First-principles data

| crystal | space group | system | theory | formation energy [eV per atom] |
|---|---|---|---|---|
| hcp Sc | P63/mmc | no spin | r2SCAN | 0.04 |
| pyrochlore Ca$_2$Sb$_2$O$_7$ | - | - | r2SCAN+rVV10 | -2.40 |
| monoclinic Gd$_5$N | C2/m, #12 | - | r2SCAN+rVV10 | -0.57 |
| tetragonal Ti$_3$CrPt$_{12}$ | P4/mmm, #123 | - | r2SCAN | -0.79 |